Computed values

In experiments on bulk CuCl (zincblende, F-43m), the band gap is 3.4 eV. Within DFT-PBE, a (10-10)-oriented wurtzite CuCl surface (space group P63mc) (9.7 Å thin film) is found to have a computed bandgap of 1.26 eV. Within HSE06@PBE, Li2GaAlO4 (space group C2/m) is found to have a computed lowest direct bandgap of 6.462 eV. An isolated sheet of WS2 was studied in DFT-PBEsol, where its lattice constant a equals 3.146 Å, its mean nearest-neighbour (NN) spacing equals 2.399 Å, its thickness excluding van der Waals radii equals 3.136 Å and its average bond length from S to its 3 closest atoms equals 2.399 Å. Te substituting for Sb in Ga4PAs2Sb (space group R3m) (1 in 4) was studied in DFT-PBEsol (remark: doubtful), where its substitutional energy equals 0.05 eV. Within DFT-PBE, a (11-20)-oriented RbScO2 surface (space group P63/mmc) (6.6 Å thin film) is found to have an E_vac − E_CBM of 1.00 eV. CuAu-ordered Ga2SbAs (space group P-4m2) was studied in DFT (LDA) (remark: doubtful), where its DOS within ~0.4 eV of EF equals 0.032 states/eV per atom. A neutral hafnium monovacancy (VHf) in Hf2ZrTiO8 (space group C2/m) (36-atom simulation cell) was studied in DFT-PBE, where its mean radial displacement of the defect's first coordination shell (positive outward) equals 0.164 Å and its maximum host-atom displacement equals 0.364 Å. NiV2O6 (space group C2/m) was studied in rev-vdW-DF2, where its lattice constant a equals 9.949 Å, its unit-cell parameter b equals 3.147 Å, its c lattice constant equals 7.481 Å, its theoretical density equals 3.931 g cm⁻³, its mean nearest-neighbour (NN) spacing equals 1.730 Å and its conventional unit cell angle β equals 112.3 degrees.